First-principles data

formula	space group	system	functional	remark	result
h-BN	P63/mmc	C on B's site next to C on N's site, at the measured lattice, charge -1, C2v symmetry, atom: one of the defect's two C, with 1 C and 2 N as neighbours	RPBE	-	highest local vibrational mode (LVM) frequency with only this atom allowed to move 1194 1/cm
3C-SiC	No. 216	silicon self-interstitial (Si_i), 3C polytype, charge +2, Td symmetry, atom: the defect's Si, with 4 C and 6 Si as neighbours	HSE06 at r²SCAN's lattice	the ground state's spin is unsure; another spin is lower in r2SCAN	highest local vibrational mode (LVM) frequency with only this atom allowed to move 531 1/cm
m-HfO2	-	calcium-sulfur pair (Ca_Hf–S_O), charge +2, at a 3-fold site of O, C1 symmetry, atom: the defect's S, with 2 O, 4 Hf and 1 Ca as neighbours	HSE06 at r²SCAN's lattice	-	highest local vibrational mode (LVM) frequency with only this atom allowed to move 560 1/cm
HfSiO4	I41/amd	La on Hf's site next to Si on Hf's site, charge -2, C1 symmetry, atom: the defect's Si, with 3 O as neighbours	HSE06 at r²SCAN's lattice	-	highest local vibrational mode (LVM) frequency with only this atom allowed to move 499 1/cm
wurtzite AlN	No. 186	phosphorus at the aluminum position (P_Al), charge +2, C3v symmetry, atom: the defect's P, with 4 N as neighbours	PBEsol at r²SCAN's lattice	-	highest local vibrational mode (LVM) frequency with only this atom allowed to move 585 1/cm
monoclinic ZrO2	-	carbon-germanium pair (C_O–Ge_Zr), charge -2, at a 4-fold site of O, C1 symmetry, atom: the defect's C, with 1 Ge, 3 Zr and 2 O as neighbours	PBEsol at r²SCAN's lattice	-	highest local vibrational mode (LVM) frequency with only this atom allowed to move 738 1/cm
quartz-type GeO2	-	fluorine-hydrogen pair (F_O–H_i), charge 0, C1 symmetry, atom: the defect's F, with 1 Ge and 1 H as neighbours	r2SCAN	-	highest local vibrational mode (LVM) frequency with only this atom allowed to move 607 1/cm; middle principal Einstein frequency of the atom with the rest of the lattice held fixed 272 1/cm; Einstein wavenumber along the softest principal axis (all other atoms fixed) 164 1/cm
cubic C	No. 227	oxygen-oxygen pair (O_C–O_C), charge -1, Cs but nearly C2h symmetry, atom: the defect's O with the shorter distance to its nearest C, with 2 C as neighbours	HSE06 at r²SCAN's lattice	-	highest local vibrational mode (LVM) frequency with only this atom allowed to move 986 1/cm
zinc-blende InP	-	magnesium-nitrogen pair (Mg_In–N_P), charge -1, C3v symmetry, atom: the defect's Mg, with 1 N and 3 P as neighbours	r2SCAN	-	highest local vibrational mode (LVM) frequency with only this atom allowed to move 291 1/cm; middle principal Einstein frequency of the atom with the rest of the lattice held fixed 246 1/cm; Einstein wavenumber along the softest principal axis (all other atoms fixed) 244 1/cm
zinc-blende GaAs	F-43m	Be on Ga's site next to a vacancy of As, charge +2, C3v symmetry, atom: the defect's Be, with 3 As as neighbours	r2SCAN	-	highest local vibrational mode (LVM) frequency with only this atom allowed to move 546 1/cm; middle principal Einstein frequency of the atom with the rest of the lattice held fixed 545 1/cm; Einstein wavenumber along the softest principal axis (all other atoms fixed) 305 1/cm
diamond cubic Si	-	sulfur-selenium pair (S_Si–Se_Si), charge +2, C3v symmetry, atom: the defect's S, with 3 Si as neighbours	PBEsol at r²SCAN's lattice	-	highest local vibrational mode (LVM) frequency with only this atom allowed to move (64-site supercell, single-k-point sampling) 304 1/cm